Calculated properties

We ran HSE06 on r2SCAN geometries on a Zn atom (bonded to 4 O; 2.99 Å from the defect) at an O vacancy holding one H (charge -1; as H on metal; the missing O was bonded to 2 In and 1 Ga; nearest metals Zn at 1.7 Å, In at 2.0 Å, In at 2.5 Å, Zn at 3.0 Å and Ga at 3.5 Å) in melt-quenched amorphous InGaZnO4 (quench rate 270 K/ps) (remark: such values missed their lab check; a learned potential made the glass; it may ionize in a larger cell; metals trap two of the electrons, and in HSE06 such forms are almost never as stable as charge +1) and found that its nuclear quadrupole coupling constant C_Q of ⁶⁷Zn is 23.6 MHz.